{"formula": "trigonal In2TaTi3C2", "sg": "P3m1, #156", "xc": "DFT (PBEsol)", "compression modulus [GPa]": 152}
{"formula": "orthorhombic VLi3Se2Te2", "sg": "Cmm2, #35", "xc": "HISS", "compression modulus [GPa]": 9}
{"formula": "In2LuAlS6", "sg": "R3", "xc": "MACE-MPA-0 (machine-learned potential)", "compression modulus [GPa]": 77}
{"formula": "ZrTiSi2", "sg": "Pmc21", "xc": "DFT (PBEsol)", "compression modulus [GPa]": 152}
{"formula": "orthorhombic Al2Cu2PtAg3", "sg": "Fmmm, #69", "xc": "PET-MAD-S 1.6 (machine-learned potential)", "compression modulus [GPa]": 125}
{"formula": "monoclinic strontium metavanadate", "sg": "C2/m, #12", "xc": "PET-OMat-S (machine-learned potential)", "compression modulus [GPa]": 59}
{"formula": "cubic InCuNiNb", "sg": "F-43m, #216", "xc": "DFT (PBEsol)", "compression modulus [GPa]": 172}
{"formula": "trigonal InFe5", "sg": "P-3m1, #164", "xc": "PET-OMat-S (machine-learned potential)", "compression modulus [GPa]": 125}
{"formula": "triclinic Pb2Ag4S2Te3Se", "sg": "P1, #1", "xc": "DFT (r2SCAN)", "compression modulus [GPa]": 43}
{"formula": "trigonal Sc3Sb2Se", "sg": "P-3m1, #164", "xc": "DFT (PBEsol)", "compression modulus [GPa]": 77}
{"formula": "VZrCN", "sg": "R-3m", "xc": "DFT (PBEsol)", "compression modulus [GPa]": 280}
{"formula": "tetragonal NiYSiN", "sg": "P4/nmm, #129", "xc": "DFT (PBEsol)", "compression modulus [GPa]": 164}
{"formula": "V2MoCr", "sg": "Fm-3m", "xc": "DFT (r2SCAN)", "compression modulus [GPa]": 234}
{"formula": "Ga7P3As4", "sg": "R3m", "xc": "PET-OMAD-S (machine-learned potential)", "compression modulus [GPa]": 70}
{"formula": "cubic WCaRaBaO6", "sg": "F-43m, #216", "xc": "DFT (PBEsol)", "compression modulus [GPa]": 123}
{"formula": "rhombohedral Be3Ba3As2PH3", "sg": "R3, #146", "xc": "DFT (PBEsol)", "compression modulus [GPa]": 60}
{"formula": "hexagonal BiIn2Ni3", "sg": "P6/mmm, #191", "xc": "SevenNet-0 (machine-learned potential)", "compression modulus [GPa]": 108}
{"formula": "cubic GaCoOsTi", "sg": "F-43m, #216", "xc": "hybrid DFT (HSE06)", "compression modulus [GPa]": 238}
{"formula": "rhombohedral NiSrCl6", "sg": "R-3m, #166", "xc": "DFT-LDA", "compression modulus [GPa]": 38}
{"formula": "tetragonal WMo5Nb2Ta4", "sg": "I4/mmm, #139", "xc": "PET-OMat-S (machine-learned potential)", "compression modulus [GPa]": 221}
{"formula": "trigonal Al2Zn2S2Se3", "sg": "P-3m1, #164", "xc": "DFT-LDA", "compression modulus [GPa]": 44}
{"formula": "Hg3ZnS3Se", "sg": "Pm", "xc": "Stillinger-Weber (force field)", "compression modulus [GPa]": 68}
{"formula": "rhombohedral AlIn6As6P", "sg": "R3m, #160", "xc": "DFT (PBEsol)", "compression modulus [GPa]": 59}
{"formula": "orthorhombic MoV2Si", "sg": "Ama2, #40", "xc": "PET-MAD-S 1.6 (machine-learned potential)", "compression modulus [GPa]": 217}